thermal ALD of Ru on Ru(0001) from RuH2(PF3)4, then O3 (doses: 10 Pa for 2 s then 100 Pa for 10 s, with 5 s purges) was studied in a mean-field microkinetic model on r²SCAN+rVV10//rev-vdW-DF2 (worse than guessing on published processes) (remark: this model missed its lab check; unlimited, CVD-like growth from an endless supply of gas, with solid RuO2 favoured; the precursor alone deposits more if its residues can form a compound), where its net Ru growth per cycle (300 °C) equals 0.22 atoms/nm².